Calculated properties

## MnGaGe in P4/nmm, (001) surface, 17.6 Å film
PBE results
density of states N(E) averaged over approximately E_F ± 0.2 eV: 0.501 states/eV per atom
spin polarization around the Fermi energy: -0.97 %
maximum local spin moment: 2.227 μB

## rock-salt InN in Fm-3m
PBE results
remark: doubtful: so small a gap may close between the k-points
theoretical energy gap: 0.0 eV
experiment: InN (P63mc): band gap = 0.7 eV (approximate)

## Ruddlesden-Popper Sr2TiO4(001), 6.3 Å thin film
WC results
VBM depth below vacuum: 3.5 eV

## Li2VAlO4(100) in No. 59, 8.1 Å thin film
PBEsol results
electron affinity (EA): 2.4 eV

## GeSi5 in No. 164, Bi(Ge), 1/6 substitution
PBE results
substitution energy E_sub: 1.7 eV

## LuNbO4(001) in No. 4, 10.7 Å thin film
LAK results
theoretical energy gap: 2.9 eV

## ferroelectric LiNbO3 in No. 161
HSE06 results
theoretical energy gap: 4.9 eV
experiment: optical gap = 3.7 eV (298 K)

## ScInAl2N4 in No. 10, neutral v(Sc), 32-atom supercell, elemental reference states
PET-OMat-S (machine-learned potential) results
formation energy: 7.5 eV

## ZnSiO3 in No. 155, neutral v(Si), supercell size: 40 atoms
PBE+D3(BJ) results
maximum local spin moment: 0.161 μB

## TiMoRe2(110) in No. 225, 6.6 Å thin film
PBE results
work function Φ: 4.7 eV

## CdHgSeTe in R3m, (11-20) surface, 6.7 Å film
HSE06+D3(BJ) results
VBM depth below vacuum: 5.7 eV

## Li2ClBr(110) in No. 123, 10.7 Å thin film
PBEsol results
VBM depth below vacuum: 6.8 eV

## α-MnTe in P63/mmc, (10-10) surface, 7.3 Å film
PBE results
remark: not the ground state
specific surface energy: 0.4 J/m2

## TiPdGe(10-10) in No. 189, 15.4 Å thin film
PBE results
specific surface energy: 1.7 J/m2

## Al2NP in No. 160, Ge(P), -1.5% biaxial strain in the (0001) plane (indexed on the ordered cell), 1 in 7
PBEsol results
theoretical E_gap (HOMO-LUMO): 0.000 eV

## Cd2SiGeAs4 in No. 82
PBEsol results
volume: 24 Å3/atom

## 2H delafossite AgCoO2(11-20), 7.2 Å thin film
HSEsol results
electron affinity (EA): 4.1 eV

## vacancy-ordered double perovskite Cs2MoCl6 in Fm-3m, neutral Cs interstitial, 36-atom cell, from the pure elements
PBE results
formation energy: -1.7 eV

## In2GaAl3N6 in P31m
HSE06 results
theoretical energy gap: 2.6 eV

## rhombohedral Sb in No. 166, Ga(Sb), 1/32 substitution
PBE results
remark: doubtful
density of states N(E) averaged over approximately E_F ± 0.4 eV: 0.245 states/eV per atom

## Cs3RbSe6 in No. 8
PBEsol results
volume: 35 Å3/atom

## LaBO3, (010) surface slab, thickness ≈ 8 Å, Se substituted for the outermost O
PBEsol results
electron affinity (EA): 3.5 eV

## InGa3Sb3As in No. 38
WC results
remark: doubtful: it includes the strain energy of another functional's geometry
alloy formation enthalpy from the Amm2 parent compounds InGa3Sb4 and InGa3As4: 0.173 meV per atom

## HfNb3Al2C2 in No. 156
PET-OMAD-S (machine-learned potential) results
E_f: -0.6 eV atom⁻¹